Computed values

Within r2SCAN, the (010) facet of B4BiO12Sc2Y (space group P1, No. 1) is found to have a surface energy of 0.84 J/m². The (201) surface of IrPS (space group P213) was studied in r2SCAN+rVV10, where its surface energy equals 2.33 J/m². Within r2SCAN, the (110) surface of Ca3Al2Hf2SiO12 (space group I41/acd) (remark: may be polar) is found to have a surface energy of 1.99 J/m². The (301) facet of Al20Mo9Zn7 (space group C2/m, No. 12) was studied in r2SCAN, where its surface energy equals 1.79 J/m². Within r2SCAN+rVV10, the (011) facet of C2TeY2 (space group Pnma, No. 62) is found to have a surface energy of 1.15 J/m². The (001) facet of SnTiW2 (space group P4/nmm, No. 129) was studied in r2SCAN, where its surface energy equals 0.30 J/m². Within r2SCAN, the (011) facet of CoIrSi2 (space group P2_1/m, No. 11) (spin polarisation off) is found to have a surface energy of 1.81 J/m². Within PBEsol, the (211) facet of BGa2Pd6 (space group Fm-3m, No. 225) is found to have a surface energy of 1.54 J/m². Within r2SCAN, the (100) facet of C4PbSi3 (space group P-43m, No. 215) (remark: may be polar) is found to have a surface energy of 1.81 J/m². Within r2SCAN+rVV10, the (001) surface of CuHgZnAlTe4 (space group I-4) (remark: may be polar) is found to have a surface energy of 0.53 J/m². The (110) facet of I4MnPt (space group P4_2/mcm, No. 132) was studied in r2SCAN+U+rVV10, where its surface energy equals 0.04 J/m². The (111) facet of Pt5ScSi (space group P4/mmm, No. 123) was studied in PBEsol, where its surface energy equals 2.20 J/m². The (001) facet of Ag2HgSSe3Sn (space group Cm, No. 8) was studied in r2SCAN+rVV10, where its surface energy equals 0.34 J/m². Within r2SCAN+rVV10, the (100) facet of Ge4Se14Y5 (space group P1, No. 1) (remark: perhaps lowered by a distortion) is found to have a surface energy of 0.54 J/m². The (001) facet of IrPd2Te3 (space group Pnma, No. 62) was studied in r2SCAN, where its surface energy equals 0.50 J/m². The (10-17) facet of BaSeSrTe (space group R3m, No. 160) was studied in r2SCAN+rVV10, where its surface energy equals 0.63 J/m².